First-principles data

crystal, case, method, remark, result
"slab model of the orthorhombic Pca21 HfO₂ (001) surface (free-standing, 8 cation layers)", "polar axis c, with 2 H2O taken up on each face and 1 × (H⁺ taken off on the positive face and H⁺ added on the negative face) per 26 Å² cell", LDA on r²SCAN+rVV10 geometries, not checked against measurements, "surface energy (mean of both faces, relative to the crystal and free H2O at 0 K) -0.63 J/m2; energy relative to the bulk monoclinic (P21/c) phase and free H2O at 0 K -79.5 meV per cation; energy of the crystal that it was cut from relative to the bulk monoclinic (P21/c) phase 48.6 meV per cation"
a free-standing (100) film of 8 cation layers cut from tetragonal (P42/nmc) ZrO2, "indexed on a 3.6 × 3.6 × 5.2 Å cell, with 3 × (O replaced by NH) on each face per 37 Å² cell", PBEsol on r²SCAN+rVV10 geometries, not checked against measurements; it may have no barrier to the lower form; only metastable, "surface energy (mean of both faces, relative to the crystal and free NH3 and H2O at 0 K) 2.57 J/m2; energy relative to the bulk monoclinic (P21/c) phase and free NH3 and H2O at 0 K 829.7 meV per cation"
a free-standing (-101) film of 8 cation layers cut from monoclinic (P21/c) Hf0.5Zr0.5O2, "Hf and Zr in alternate planes, with 3 × (O replaced by 2 F) on each face per 35 Å² cell", r²SCAN+rVV10, not checked against measurements, "surface energy (mean of both faces, relative to the crystal and free HF and H2O at 0 K) -0.90 J/m2; energy relative to the bulk monoclinic (P21/c) phase and free HF and H2O at 0 K -245.6 meV per cation; energy change from the bare film (per O replaced by 2 F, taking up HF and giving off H2O, negative if favorable) -1.913 eV; magnitude of the difference between its faces' vacuum levels 0.00 eV; change in ionisation energy from the bare film (from the bulk band edge, mean of both faces) 1.72 eV"